First-principles data

Q: What does r2SCAN meta-GGA give for LiCr2Se4 (P2/m, No. 10)?
A: The magnetisation is 0.43 T and the spin polarisation at Fermi level is 66 %.

Q: What does r2SCAN+rVV10 shifted to the HSE06 gap give for AsPO4 (P21/m, No. 11)?
A: The refractive index at 589 nm (at 33° from c) is 1.75, the refractive index at 589 nm (at 35° from a) is 1.84 and the refractive index at 589 nm (along b) is 1.93.

Q: What does r2SCAN meta-GGA give for ScNi9Ge2 (P4/mmm, No. 123)?
A: The permittivity at 633 nm (ε1) is -12 and the permittivity at 633 nm (ε2) is 27.

Task: estimate the r2SCAN meta-GGA result for TcAuAl2 (P4/mmm, No. 123).
Answer: states at the Fermi level 0.21 per eV per atom